Calculated properties

When the reaction O-H* + CoCp(CO)2 → O-Co(CO)2* + CpH (CoCp(CO)2 = dicarbonyl(cyclopentadienyl)cobalt) at a full inhibitor layer of bis(dimethylamino)dimethylsilane (bound by SiMe2(NMe2)2 + H* → SiC4H12N* + C2H7N; 0.7 per nm²) on methylated a-SiO₂ (SiOCH model) with 2.8 Si-CH₃ and 1.4 OH per nm² (1.45 nm² supercell) is calculated with r2SCAN+rVV10 (remark: one patch of a glass that a learned potential made; the slab may have a lower form), the Bader charge of the reacting O atom at the transition state is -1.42 e, the Bader charge of the reacting H atom at the transition state is 0.44 e, the Bader charge of the reacting Co atom at the transition state is 0.80 e and the Bader charge of the reacting C atom at the transition state is -0.17 e.